{"formula": "hexagonal Pt-Pd compound Pt3Pd", "sg": "P63/mmc, no. 194", "case": "(0001) facet, 7.0 Å film", "xc": "v2-sregTM", "computed energy band gap [eV]": 0.00}
{"formula": "orthorhombic strontium iridium boride SrIr2B2", "sg": "Fddd, no. 70", "xc": "HSE06", "mean density of states in a window of roughly ±0.4 eV centred on E_F [states/eV per atom]": 0.124}